Relaxed structures from a DFT study of Se on Si's site next to a vacancy of Si in Si (Fd-3m)

They can include metastable forms and reference structures, such as a clean host or a free molecule. Learned potentials proposed many of the starting structures, and made any amorphous part.

A periodic cell (SeSi254, charge -1, net moment 1 μB), relaxed in DD-r2SCAN (8.5% exact exchange):
255
Lattice="-10.8755 10.8755 10.8755 10.8755 -10.8755 10.8755 10.8755 10.8755 -10.8755" pbc="T T T"
Se 12.26 9.486 -6.767
Si 9.489 12.25 -6.823
Si 9.54 6.784 -6.745
Si 8.15 8.155 -5.436
Si 10.818 10.911 -5.431
Si 8.146 13.598 -5.431
Si 10.929 5.483 -5.346
Si 12.397 6.947 -4.229
Si 9.516 4.087 -4.088
Si 14.945 4.115 -4.066
Si 6.796 6.791 -4.072
Si 4.074 9.519 -4.069
Si 9.541 9.464 -4.065
Si 6.796 12.229 -4.071
Si 4.079 14.955 -4.072
Si 13.533 5.486 -2.767
Si 10.93 8.065 -2.765
Si 5.437 2.714 -2.715
Si 10.871 2.73 -2.718
Si 16.302 2.734 -2.726
Si 2.721 5.438 -2.719
Si 8.16 5.432 -2.713
Si 5.438 8.157 -2.716
Si 2.721 10.889 -2.703
Si 8.174 10.866 -2.73
Si 5.439 13.596 -2.709
Si 2.719 16.315 -2.71
Si 9.518 1.362 -1.361
Si 14.949 1.369 -1.364
Si 6.795 4.077 -1.358
Si 12.245 4.094 -1.375
Si 4.078 6.797 -1.355
Si 9.517 6.808 -1.368
Si 14.945 6.785 -1.396
Si 1.359 9.522 -1.353
Si 6.804 9.515 -1.359
Si 12.237 9.485 -1.413
Si 9.522 12.223 -1.359
Si 1.361 20.386 -1.359
Si 4.074 12.256 -1.334
Si 1.362 14.965 -1.337
Si 5.429 -0.004 0.02
Si 2.723 2.723 -0.004
Si 8.156 2.717 0.002
Si 13.584 2.724 -0.005
Si 19.026 2.723 -0.004
Si 0.004 5.443 0.002
Si 5.437 5.434 0.005
Si 10.871 5.437 -0.011
Si 16.302 5.446 -0.015
Si 8.155 8.148 0.002
Si 13.597 8.149 -0.027
Si 2.721 8.161 0.004
Si 0.002 10.885 0.008
Si 5.443 10.882 0.002
Si 10.896 10.851 -0.028
Si 2.728 13.632 0.044
Si 0.01 16.331 0.035
Si 20.365 -1.333 1.345
Si 1.332 1.378 1.341
Si 12.235 6.799 1.345
Si 9.519 9.516 1.348
Si 6.804 1.354 1.365
Si 12.238 1.36 1.359
Si 17.657 1.368 1.351
Si 4.079 4.074 1.368
Si 9.518 4.081 1.357
Si 14.949 4.083 1.35
Si 1.362 6.799 1.365
Si 6.792 6.799 1.366
Si 4.08 9.522 1.363
Si 6.791 12.248 1.367
Si 1.358 12.251 1.372
Si -1.354 14.954 1.371
Si 4.055 15.024 1.433
Si 1.401 17.679 1.411
Si 2.725 0.046 2.674
Si 8.173 -0.002 2.721
Si 13.591 -0.002 2.721
Si 19.001 0.004 2.715
Si -0.008 2.736 2.717
Si 5.429 2.699 2.723
Si 10.879 2.722 2.718
Si 16.302 2.725 2.717
Si 2.721 5.438 2.724
Si 8.151 5.43 2.719
Si 13.592 5.443 2.712
Si -0.002 8.161 2.72
Si 5.434 8.157 2.725
Si 10.875 8.154 2.711
Si -2.717 10.882 2.716
Si 2.721 10.885 2.724
Si 8.159 10.878 2.713
Si 0.02 13.622 2.744
Si 5.432 13.617 2.73
Si -2.702 16.325 2.729
Si -0.058 19.026 2.684
Si 5.421 -2.752 2.792
Si 2.78 16.442 2.879
Si 9.515 -4.078 4.08
Si 6.811 -1.35 4.07
Si 12.235 -1.362 4.081
Si 17.661 -1.364 4.084
Si 4.091 1.328 4.114
Si 9.525 1.364 4.079
Si 14.95 1.361 4.08
Si 1.361 4.078 4.084
Si 6.794 4.066 4.083
Si 12.238 4.083 4.076
Si 17.667 4.081 4.076
Si -1.361 6.798 4.079
Si 4.078 6.797 4.087
Si 9.514 6.794 4.075
Si 1.358 9.522 4.08
Si 6.798 9.52 4.077
Si 12.233 9.515 4.073
Si -1.357 12.247 4.078
Si 4.073 12.251 4.086
Si -4.072 14.954 4.079
Si 1.361 15.007 4.109
Si 4.005 -3.827 4.352
Si 5.408 -5.383 5.44
Si 8.154 -2.722 5.441
Si 13.595 -2.721 5.44
Si 10.878 0.002 5.444
Si 16.307 0.002 5.442
Si 2.719 2.709 5.435
Si 8.156 2.71 5.444
Si 13.593 2.723 5.442
Si -5.441 5.441 5.44
Si -0.002 5.437 5.441
Si 5.438 5.431 5.442
Si 10.875 5.437 5.438
Si -2.72 8.159 5.44
Si 2.716 8.159 5.44
Si 8.156 8.155 5.436
Si 13.591 8.155 5.436
Si -0.001 10.884 5.441
Si 5.437 10.883 5.434
Si 10.873 10.875 5.434
Si -2.721 13.592 5.446
Si 2.721 13.621 5.446
Si -5.437 16.311 5.438
Si 5.422 -0.073 5.472
Si 4.006 -1.632 6.546
Si 6.81 -4.092 6.811
Si 12.234 -4.08 6.799
Si 9.515 -1.361 6.797
Si 1.401 1.309 6.792
Si 6.787 1.34 6.782
Si 12.235 1.366 6.807
Si -1.353 4.067 6.801
Si 4.081 4.066 6.8
Si 9.517 4.076 6.799
Si -4.075 6.794 6.801
Si 1.36 6.796 6.8
Si 6.8 6.794 6.801
Si 12.235 6.795 6.799
Si -6.797 9.508 6.797
Si -1.361 9.519 6.8
Si 4.078 9.521 6.795
Si 9.515 9.516 6.797
Si -4.084 12.229 6.796
Si 1.359 12.25 6.795
Si 6.791 12.245 6.796
Si -6.797 14.949 6.798
Si 2.78 -0.16 8.028
Si 5.408 -2.72 8.103
Si 0.01 2.684 8.14
Si 8.15 10.878 8.15
Si 8.171 -5.441 8.161
Si 10.878 -2.715 8.159
Si 8.149 -0.005 8.155
Si 5.435 2.692 8.152
Si 10.876 2.726 8.171
Si -2.717 5.431 8.163
Si 2.719 5.429 8.155
Si 8.158 5.431 8.164
Si -5.438 8.153 8.164
Si -0.001 8.156 8.158
Si 5.435 8.154 8.154
Si 10.873 8.154 8.158
Si -8.155 10.87 8.157
Si -2.725 10.875 8.165
Si 2.717 10.883 8.151
Si 4.055 1.286 9.447
Si 6.794 -6.793 9.512
Si 12.233 -6.796 9.515
Si 9.52 -4.077 9.52
Si 6.774 -1.379 9.487
Si 9.512 1.356 9.516
Si -4.083 4.082 9.531
Si 1.362 4.056 9.506
Si 6.792 4.064 9.513
Si -6.794 6.794 9.528
Si -1.359 6.796 9.519
Si 4.079 6.791 9.516
Si 9.522 6.794 9.527
Si -4.082 9.512 9.528
Si 1.362 9.519 9.511
Si 6.792 9.519 9.513
Si -6.797 12.227 9.521
Si 9.508 12.241 9.507
Si 2.728 2.676 10.838
Si 8.148 -2.714 10.864
Si 5.432 -0.011 10.853
Si -2.716 2.715 10.875
Si 8.16 2.72 10.88
Si -5.44 5.442 10.903
Si 0 5.423 10.868
Si 5.439 5.428 10.874
Si 8.146 8.15 10.872
Si -8.156 8.159 10.886
Si -2.72 8.151 10.885
Si 2.717 8.153 10.872
Si 0.003 10.876 10.873
Si 5.427 10.878 10.869
Si 10.868 10.878 10.859
Si 9.508 -6.788 12.229
Si 6.791 -4.077 12.225
Si 4.073 -1.367 12.219
Si 9.511 -1.359 12.23
Si 1.358 1.347 12.219
Si 6.791 1.352 12.222
Si -1.364 4.078 12.239
Si 4.074 4.053 12.214
Si 1.36 6.788 12.229
Si 6.796 6.79 12.241
Si -1.351 9.515 12.231
Si 4.074 9.515 12.234
Si -4.089 6.813 12.255
Si -6.785 9.481 12.267
Si 8.15 -5.43 13.592
Si 5.436 -2.715 13.587
Si 2.721 -0.005 13.585
Si 0.002 2.711 13.585
Si 5.443 2.717 13.588
Si -2.727 5.44 13.599
Si 2.721 5.422 13.582
Si 0.002 8.15 13.593
Si 5.431 8.153 13.593
Si 4.078 -4.076 14.949
Si 4.08 1.356 14.948
Si 1.359 4.072 14.949
Si 6.798 -1.358 14.95
Si -1.364 1.364 14.954
Si -4.101 4.108 14.973
Si 4.074 6.788 14.951
Si 5.434 -0.006 16.313
Si -2.728 2.731 16.309
Si 2.721 2.715 16.31
Si 0.002 5.435 16.309
Si 1.362 1.354 17.671
Si -1.355 4.075 17.671
Si 0.004 2.717 19.027

A periodic cell (SeSi254, charge +1, net moment 1 μB), relaxed in r2SCAN:
255
Lattice="-10.8885 10.8885 10.8885 10.8885 -10.8885 10.8885 10.8885 10.8885 -10.8885" pbc="T T T"
Si 9.549 9.548 -9.527
Si 8.169 10.882 -8.165
Si 9.5 6.779 -6.763
Si 13.604 8.107 -5.359
Si 8.141 8.162 -5.431
Si 5.442 10.892 -5.44
Si 10.828 10.883 -5.359
Si 14.972 4.093 -4.086
Si 6.79 6.798 -4.073
Si 6.814 12.251 -4.086
Si 4.085 14.981 -4.077
Si 12.209 6.774 -4.035
Si 9.496 9.488 -4.035
Si 16.341 2.727 -2.721
Si 2.724 5.433 -2.719
Si 8.165 5.444 -2.719
Si 13.618 5.432 -2.701
Si 5.435 8.168 -2.717
Si 10.878 8.157 -2.678
Si 2.719 10.89 -2.72
Si 8.153 10.897 -2.701
Si 5.448 13.619 -2.721
Si 2.719 16.352 -2.714
Si 14.974 1.364 -1.364
Si 1.372 4.058 -1.353
Si 6.805 4.084 -1.367
Si 4.078 6.803 -1.36
Si 4.085 12.253 -1.364
Si 1.364 14.984 -1.355
Si 12.245 4.074 -1.35
Si 9.514 6.793 -1.337
Si 6.795 9.524 -1.35
Si 5.408 0.045 -0.012
Si 16.337 0.003 -0.001
Si 2.766 2.687 -0.012
Si 8.168 2.726 -0.006
Si 13.613 2.715 0.006
Si 0.017 5.418 0.007
Si 5.447 5.447 -0.005
Si 10.889 5.438 0.012
Si 2.716 8.163 0
Si 8.159 8.168 0.012
Si 0.003 10.886 0.002
Si 5.436 10.892 0.006
Si 2.724 13.615 -0.001
Si -0.003 16.349 0.006
Si 3.828 -1.055 1.346
Si 1.667 1.107 1.346
Si 4.093 4.081 1.35
Si 9.516 -1.356 1.364
Si 14.97 -1.353 1.36
Si 6.802 1.372 1.35
Si 12.246 1.355 1.362
Si 17.702 1.36 1.36
Si -1.259 3.982 1.374
Si 9.524 4.079 1.367
Si 14.977 4.078 1.363
Si 1.365 6.795 1.364
Si 6.8 6.803 1.367
Si 12.251 6.801 1.368
Si -1.358 9.521 1.36
Si 4.076 9.525 1.363
Si 9.522 9.53 1.368
Si 1.368 12.249 1.36
Si 6.799 12.256 1.363
Si -1.355 14.975 1.364
Si 4.081 14.98 1.36
Si 1.381 17.717 1.362
Si 10.88 -2.718 2.722
Si 16.33 -2.716 2.719
Si 5.272 -2.529 2.695
Si 8.154 0.01 2.718
Si 13.609 0.001 2.729
Si 0.192 2.551 2.695
Si 5.452 2.731 2.715
Si 10.885 2.715 2.723
Si 16.34 2.717 2.725
Si -2.658 5.382 2.72
Si 2.731 5.432 2.719
Si 8.168 5.447 2.724
Si 13.614 5.437 2.724
Si 0.003 8.159 2.722
Si 5.436 8.164 2.723
Si 10.888 8.167 2.723
Si -2.717 10.884 2.72
Si 2.722 10.888 2.729
Si 8.158 10.893 2.724
Si 0.005 13.609 2.719
Si 5.439 13.619 2.725
Si 2.714 16.336 2.724
Si -0.061 18.995 2.725
Si 9.512 -4.072 4.083
Si 14.967 -4.075 4.077
Si 4.056 -4.036 4.054
Si 12.244 -1.362 4.088
Si 17.689 -1.359 4.086
Se 1.372 -1.349 4.093
Si 6.773 -1.339 4.074
Si -1.315 1.335 4.054
Si 4.115 1.394 4.086
Si 9.521 1.359 4.086
Si 14.972 1.365 4.088
Si -4.061 4.066 4.082
Si 1.382 4.052 4.074
Si 6.809 4.088 4.089
Si 12.249 4.076 4.079
Si -1.351 6.791 4.083
Si 4.08 6.8 4.086
Si 9.528 6.806 4.082
Si -4.076 9.519 4.079
Si 1.359 9.523 4.088
Si 6.797 9.528 4.079
Si -1.354 12.246 4.077
Si 4.086 12.25 4.088
Si -4.086 14.97 4.084
Si 1.362 14.968 4.086
Si 5.425 -5.41 5.439
Si 10.879 -5.44 5.442
Si 8.145 -2.71 5.432
Si 13.607 -2.723 5.448
Si 5.435 0.019 5.442
Si 10.884 0.001 5.449
Si -2.689 2.704 5.438
Si 2.74 2.714 5.442
Si 8.161 2.719 5.448
Si -5.431 5.436 5.443
Si 0.011 5.424 5.432
Si 5.44 5.44 5.448
Si 10.885 5.435 5.435
Si -2.718 8.158 5.442
Si 2.722 8.163 5.449
Si 8.156 8.164 5.435
Si -0.002 10.886 5.448
Si -2.716 13.606 5.432
Si 2.725 13.61 5.448
Si 13.61 2.727 5.451
Si 5.448 10.889 5.451
Si -0.005 16.308 5.458
Si 9.527 -6.805 6.807
Si 6.803 -4.076 6.804
Si 12.246 -4.089 6.809
Si 9.517 -1.362 6.804
Si 14.968 -1.359 6.807
Si 4.075 -1.336 6.812
Si 1.385 1.354 6.812
Si 6.803 1.365 6.82
Si 12.247 1.365 6.81
Si -1.355 4.082 6.804
Si 4.086 4.082 6.82
Si 9.526 4.082 6.806
Si -4.084 6.806 6.807
Si 1.359 6.796 6.804
Si 6.803 6.805 6.806
Si 12.249 6.796 6.787
Si -1.368 9.525 6.809
Si 4.086 9.526 6.81
Si 9.517 9.528 6.787
Si -4.075 12.247 6.785
Si 1.362 12.247 6.807
Si 6.814 12.253 6.812
Si -1.37 14.957 6.816
Si 10.873 8.152 8.126
Si -5.424 13.632 8.12
Si 8.167 -5.445 8.167
Si 5.437 -2.726 8.166
Si 10.883 -2.729 8.167
Si 2.72 -0.001 8.194
Si 8.168 -0.001 8.174
Si -0.005 2.716 8.166
Si 5.445 2.724 8.179
Si 10.888 2.729 8.173
Si -2.724 5.446 8.167
Si 2.72 5.447 8.174
Si 8.163 5.442 8.166
Si -5.451 8.175 8.165
Si -0.008 8.162 8.166
Si 5.45 8.167 8.173
Si -2.734 10.892 8.17
Si 2.723 10.887 8.168
Si 8.184 10.887 8.174
Si 0.001 13.603 8.171
Si 9.56 -9.537 9.542
Si 6.822 -6.813 9.534
Si 4.089 -4.086 9.539
Si 9.535 -4.1 9.534
Si 6.805 -1.365 9.53
Si 12.246 -1.363 9.525
Si -1.365 1.368 9.539
Si 4.086 1.365 9.543
Si 9.531 1.363 9.533
Si -4.092 4.101 9.534
Si 1.356 4.084 9.53
Si 6.807 4.086 9.535
Si -6.816 6.839 9.542
Si -1.379 6.814 9.534
Si 4.084 6.81 9.533
Si 9.529 6.807 9.518
Si -4.109 9.539 9.535
Si 1.358 9.525 9.525
Si 6.816 9.531 9.534
Si 12.229 9.508 9.47
Si -1.364 12.246 9.528
Si -6.777 12.279 9.461
Si 1.36 -1.362 9.552
Si 8.195 -8.182 10.895
Si 5.458 -5.455 10.893
Si 2.727 -2.728 10.901
Si 8.172 -2.736 10.888
Si -0.006 0.006 10.901
Si 5.448 -0.004 10.896
Si -2.734 2.737 10.893
Si 2.717 2.727 10.896
Si 8.17 2.724 10.892
Si 5.445 5.449 10.892
Si -5.46 5.474 10.895
Si -0.014 5.451 10.888
Si -8.186 8.238 10.892
Si -2.75 8.184 10.896
Si 2.719 8.17 10.891
Si 8.182 8.164 10.894
Si -10.818 10.871 10.892
Si -0.004 10.884 10.888
Si 1.354 6.809 12.248
Si 6.845 -4.123 12.254
Si 4.096 -1.371 12.257
Si 1.35 1.375 12.257
Si 6.81 1.361 12.253
Si -1.402 4.124 12.254
Si 4.082 4.089 12.253
Si 6.808 6.812 12.252
Si -4.186 6.908 12.263
Si 5.469 -2.747 13.609
Si 2.722 0.001 13.609
Si -0.026 2.748 13.609
Si 5.444 2.722 13.607
Si 8.16 5.439 13.606
Si -2.785 5.509 13.609
Si 2.716 5.45 13.608
Si 4.094 -4.094 14.968
Si 1.361 -1.36 14.968
Si -1.373 1.373 14.968
Si 4.083 1.362 14.968
Si -4.101 4.107 14.97
Si 1.352 4.091 14.967
Si 2.726 -2.727 16.322
Si -0.006 0.005 16.322
Si 5.447 -0.005 16.321
Si -2.732 2.737 16.332
Si 2.717 2.726 16.321
Si 5.439 5.452 16.321
Si 4.082 -1.362 17.68
Si 1.359 1.361 17.68
Si 4.079 4.093 17.674
Si 2.724 0.003 19.035
Si 0.007 2.717 19.053
